Calculated properties

According to revTPSS, PdCu<sub>2</sub>Al<sub>3</sub> intermetallic (P4/mmm) (remark: doubtful: it includes the strain energy of another functional's geometry) has an energy of formation of -0.42 eV per atom. At the r2SCAN level, VTa<sub>2</sub>Se<sub>4</sub> (vanadium tantalum selenide) (C2/m) (remark: doubtful: it includes the strain energy of another functional's geometry) shows an energy of formation of -0.92 eV per atom. According to LDA, L12 triiron aluminide (Pm-3m) has a calculated band gap of 0.00 eV. In the lab, Fe3Al (Fm-3m) shows a band gap of 0 eV (metallic, no gap). At the PET-OMat-S (machine-learned potential) level, Mn<sub>3</sub>Co<sub>4</sub>Si (manganese cobalt silicide) (I4/mmm) (remark: without LO-TO splitting) shows a top optical phonon of 338 cm⁻¹. At the PBEsol level, Fe<sub>2</sub>Co<sub>9</sub>Cu intermetallic (P4/mmm) shows a density of 9.211 g/cm³, a mean distance to the nearest neighbour of 2.464 Å, a lattice constant a of 3.486 Å, a lattice constant c of 10.47 Å and a mean distance from the Co site to its 12 nearest neighbours of 2.466 Å. At the MACE-MPA-0 (machine-learned potential) level, KSeO<sub>4</sub> (P-1) shows an energy of formation of -1.12 eV per atom. According to rev-vdW-DF2, InPO (C2/m) (remark: without LO-TO splitting) has a top optical phonon of 480 cm⁻¹. According to PBEsol, ZrTi<sub>2</sub>MoN<sub>4</sub> (zirconium titanium molybdenum nitride) (R3m) ((0001) in-plane biaxial strain of -0.5%) has an energy relative to the unstrained cell of 0.773 meV/atom and a mean in-plane stress, positive in tension of -2.200 GPa. According to SCAN, NaLiMgZrSe<sub>4</sub> (P2/m) (uniaxially strained by -1% along [100]) has a mean electron mass of 0.49 electron masses. According to PBEsol, Al4Zr2C5 (R-3m) (-0.75% biaxial strain in the (10-10) plane) has a density of states within about 0.4 eV of the Fermi level of 0.175 states/eV per atom, an energy relative to the unstrained cell of 1.757 meV/atom and a mean in-plane stress, positive in tension of -3.123 GPa. According to PBEsol, Co<sub>6</sub>CuAg intermetallic (Pmm2) has a volume of 11.3 Å³ per atom. At the LDA level, URhSi<sub>5</sub> (uranium rhodium silicide) (P4/mmm) shows a volume of 15.3 Å³ per atom. At the PBEsol level, Ni<sub>2</sub>PdCuSn<sub>4</sub> intermetallic (P-3m1) shows a density of states within about 0.2 eV of the Fermi level of 0.487 states/eV per atom, a shear modulus (Hill average) of 46.59 GPa, a Young's modulus (Hill average) of 123.5 GPa, an elastic constant C11 of 160.3 GPa, an elastic constant C12 of 97.23 GPa and an elastic constant C13 of 93.05 GPa. At the r2SCAN level, TaAg<sub>3</sub> intermetallic (P4/nmm) shows a density of states within about 0.2 eV of the Fermi level of 0.424 states/eV per atom. At the HSE06 level, Sr<sub>4</sub>AuZn<sub>3</sub> intermetallic (Pmm2) ((001) in-plane biaxial strain of -3%) shows a calculated band gap of 0.00 eV. According to PET-OMat-S (machine-learned potential), β-USi2 (P6/mmm) (+3% biaxial strain in the (10-10) plane) has a lowest optical phonon at the zone centre (negative if imaginary) of 130.1 cm⁻¹.